DFT results

We ran HSE06 on pyrochlore Tm2Sn2O7 (remark: 4f levels left out) and found that its calculated least direct gap is 4.50 eV.
When TcP3 (space group Pnma) is calculated with HSE06, the calculated least direct gap is 0.94 eV and the calculated band gap with spin-orbit coupling is 0.90 eV.
When Zn3BeTe4 (space group P-43m) is calculated with HSE06, the calculated least direct gap is 2.81 eV.
When anti-K2NiF4-type Sr4Sb2O is calculated with HSE06, the calculated least direct gap is 1.71 eV.
We ran HSE06 on La2CuFeO6 (space group P2_1/c) and found that its calculated least direct gap is 1.60 eV.
As measured, ZnGa2Te4 (I-4) has a band gap of 1.35 eV (defect chalcopyrite, 298 K, structure assignment uncertain). When defect chalcopyrite ZnGa2Te4 (space group I-4) is calculated with HSE06, the calculated least direct gap is 1.99 eV.
We ran HSE06 on Ca3Zr2O7 (space group Cmcm) and found that its calculated least direct gap is 5.04 eV.
We ran HSE06 on HgAu2SiSe2S2 (space group C2) and found that its calculated least direct gap is 2.41 eV and its calculated band gap with spin-orbit coupling is 2.19 eV.
In the lab, Rb2O (Fm-3m) shows a density of 4 g/cm³ (cubic, 298 K). When antifluorite Rb2O (space group Fm-3m) is calculated with r2SCANh, the calculated least direct gap is 3.21 eV, the density is 4.07 g/cm³ and the energy above competing phases is -128 meV/atom.
We ran HSE06 on BaSrSiO4 (space group P21/m) and found that its calculated least direct gap is 6.32 eV.
We ran HSE06 on Ge3Te2Se (space group P-3m1) and found that its calculated least direct gap is 0.42 eV.
We ran r2SCAN on HfSe3 (space group P2_1/m) and found that its calculated least direct gap is 1.01 eV.
In experiments on Se0.5Te0.5 (alloy, P3121), the optical gap is 0.75 eV (approximate, nominal composition, optical absorption). We ran HSE06 on TeSe (space group P1) and found that its calculated least direct gap is 1.09 eV.
When K2B2S7 (space group C2/c) is calculated with HSE06, the calculated least direct gap is 3.84 eV.
We ran HSE06 on LiCaLaH6 (space group P3) and found that its calculated least direct gap is 4.13 eV.
We ran HSE06 on Ca4Al6O12S (space group I-43m) and found that its calculated least direct gap is 4.95 eV.
In the lab, BaGe2 (Pnma) shows a band gap of 1.0 eV (orthorhombic). We ran HSE06 on BaSi2-type BaGe2 and found that its calculated least direct gap is 1.07 eV.
When scheelite SrWO4 is calculated with r2SCAN+U, the calculated least direct gap is 5.03 eV.
When K8Sb2Se (space group P3m1) is calculated with HSE06, the calculated least direct gap is 0.90 eV.
When Ag2HgGeSe2S2 (space group C2) is calculated with HSE06, the calculated least direct gap is 0.93 eV and the calculated band gap with spin-orbit coupling is 0.89 eV.
We ran HSE06 on LiBrO4 (space group I-4) and found that its calculated least direct gap is 6.34 eV and its calculated band gap with spin-orbit coupling is 6.02 eV.
As measured, PdP2 (C2/c) has a density of 5.631 g/cm³ (monoclinic, single crystal, X-ray density, single-crystal X-ray diffraction). We ran HSE06 on PdP2 (space group C2/c) and found that its calculated least direct gap is 1.44 eV, its density is 5.57 g/cm³ and its energy above competing phases is -205 meV/atom.
When Magnéli phase V6O11 is calculated with HSE06, the calculated least direct gap is 1.25 eV, the density is 4.69 g/cm³ and the energy above competing phases is 21 meV/atom.
When AgVAs2S6 (space group P1) is calculated with HSE06, the calculated least direct gap is 1.90 eV.
When MgCl6 (space group P-1) is calculated with HSE06, the calculated least direct gap is 3.91 eV.
When Al4SnO7 (space group Pmn2_1) is calculated with HSE06, the calculated least direct gap is 5.08 eV and the calculated band gap with spin-orbit coupling is 4.65 eV.
When LiAlAs2O7 (space group C2) is calculated with HSE06, the calculated least direct gap is 5.70 eV.
Experimentally, GeTe (R3m) has an optical gap of 0.8 eV (crystalline, approximate absorption edge, probably Burstein-shifted above the true gap). We ran HSE06 on GeTe (space group Pnma) and found that its calculated least direct gap is 0.84 eV and its calculated band gap with spin-orbit coupling is 0.48 eV.
When LiAs (space group P21/c) is calculated with HSE06, the calculated least direct gap is 1.24 eV and the calculated band gap with spin-orbit coupling is 0.98 eV.
We ran HSE06 on K2HgSnTe4 (space group I-42m) and found that its calculated least direct gap is 1.46 eV and its calculated band gap with spin-orbit coupling is 1.03 eV.
When Cs2Ni2CoSe4 (space group P-1) is calculated with HSE06, the calculated least direct gap is 2.22 eV, the density is 4.84 g/cm³ and the energy above competing phases is 75 meV/atom.
Experimentally, FeSiO3 (ferrosilite, orthorhombic, Pbca) has a density of 3.96 g/cm³. When C2/c clinoferrosilite (FeSiO3) is calculated with HSE06, the calculated least direct gap is 3.26 eV, the density is 3.88 g/cm³ and the energy above competing phases is 10 meV/atom.